Calculated properties

| Crystal | Space group | Case | Theory | ΔE relative to the Cm ordered structure (44% unlike pairs) [meV/atom] |
|---|---|---|---|---|
| GaAlP2 | Cm | Cm order with 56% unlike pairs | GFN1-xTB (tight binding) | -6.029 |